Calculated properties

DFT (r2SCAN) predicts that orthorhombic SnInF₃ [P2₁2₁2₁] has an average electron effective mass of 0.70 m₀.
hybrid DFT (HSE06) gives polar-phase HfO₂ with a vacant 4-coordinated lattice site at Δμ(O) = −4.15 eV (remark: Fermi level 2 eV below the conduction edge) a formation energy of the defect of 2.19 eV.
DFT (r2SCAN) predicts that trigonal GaZr₂GeN [P3m1] has a magnetization M of 0.00 μ_B/atom.
DFT (r2SCAN) predicts that orthorhombic Ca₂PO₄Br [Pbcm] has a magnetization M of 0.00 μ_B/atom.
r2SCAN+rVV10 gives the (100) surface of antiperovskite La3InN [Pm-3m] a surface energy of 1.04 J/m².
DFT (r2SCAN) gives orthorhombic Al₆Cr [Cmcm] a calculated density of 3.23 g/cc, an atomisation energy per atom of 3.61 eV/atom and a D(EF) of 0.398 per eV per atom.
r2SCAN+rVV10 gives rhombohedral PbTiB₂O₆ [R-3] a calculated density of 5.49 g/cc, an energy above the convex hull of competing phases of 26 meV per atom and an atomisation energy per atom of 6.39 eV/atom.
DFT (r2SCAN) gives PaPO [P4/nmm] a V/N of 16.3 Å3/atom.
DFT (r2SCAN) gives orthorhombic Al₄Pa [Imma] a V/N of 18.9 Å3/atom.
DFT (r2SCAN) gives the (100) surface of Pd4P [Cmmm] a surface energy of 1.41 J/m².
DFT (r2SCAN) gives monoclinic RhLa₂Si₂ [C2/m] a calculated electronic band gap of 0.00 eV.
DFT (r2SCAN) gives orthorhombic Cu₂BaTe₂ [Pnma] a calculated electronic band gap of 0.81 eV.
hybrid DFT (HSE06) gives BaCu4S3 [Cmcm] a calculated electronic band gap of 0.89 eV.
DFT (r2SCAN) gives tetragonal Cs₂ThAs₂O₈ [I4₁/amd] a ΔEf of -2.30 eV/atom.
DFT (r2SCAN) predicts that orthorhombic Be₂ZnO₃ [Imm2] has a ΔEf of -2.47 eV/atom.
r2SCANh gives Bi2MgO6 [P42/mnm] a V/N of 12.5 Å3/atom.
DFT (PBE) gives tetragonal Mo₃NbBa₂P₄ [P4₂/mcm] a calculated electronic band gap of 0.00 eV.
PBE hop and exchange barriers with kinetic Monte Carlo predicts that Rh(100) homoepitaxy at 600 K and a deposition rate of 0.5 ML/s has a fraction of atoms intermixed into the seed by exchange of 0.0 %.
VASP (PBE-D3) gives the SiO₂ molecular sieve with the ATO structure at 8 bar and 340 K (unary Xe adsorption) a barrier for diffusion through the framework of 0.650 RT and a log10 of the Henry coefficient in mmol g⁻¹ bar⁻¹ of 1.43.
DFT (r2SCAN) predicts that alpha-sodium metaaluminate has a modulus of rigidity of 107 GPa and an E of 260 GPa.
hybrid DFT (HSE06) predicts that zincblende beryllium telluride has a calculated electronic band gap of 2.66 eV. In the lab, it shows a band gap of 2.8 eV.
r2SCAN+rVV10 predicts that tetragonal ZnCa₂O₂Cl₂ [I4/mmm] has a V/N of 16.1 Å3/atom.
r2SCAN+rVV10 predicts that cubic PdK₂H₆ [Fm-3m] has a calculated density of 2.42 g/cc, an energy above the convex hull of competing phases of -25 meV per atom and an atomisation energy per atom of 2.55 eV/atom.
rev-vdW-DF2 gives rhombohedral SrTl₂XeS₂ [R-3m] a calculated density of 5.39 g/cc and an energy above the convex hull of competing phases of 18 meV per atom.
r2SCAN+rVV10 gives trigonal InGeAsO₆ [P312] a V/N of 10.4 Å3/atom.
DFT (r2SCAN) predicts that Th2Zn4Sb3N2 [I4/mmm] has a ΔEf of -0.79 eV/atom.
r2SCAN+rVV10 gives orthorhombic Cu₃Sr₂LiSe₄ [Pmn2₁] a ΔEf of -1.19 eV/atom.
r2SCAN+rVV10 predicts that monoclinic Ce₄B₃C₄ [P2/m] has a calculated density of 6.78 g/cc, an energy above the convex hull of competing phases of -5 meV per atom, an atomisation energy per atom of 6.61 eV/atom and a D(EF) of 0.59 per eV per atom.
hybrid DFT (HSE06) predicts that RaWOS3 [P1] has a calculated electronic band gap of 2.79 eV.
DFT (r2SCAN) gives the orthorhombic HfTeS(001) surface [Pnma] a surface energy of 0.04 J/m².
G₀W₀@r2SCAN gives orthorhombic Cd₂HgF₆ [Immm] a calculated Eg (G0W0) of 5.18 eV.
RPBE gives Pt₃Ag on Re(0001) at 180 °C and −0.5% strain an E_exch with layer 2 (minimum) of 0.74 eV.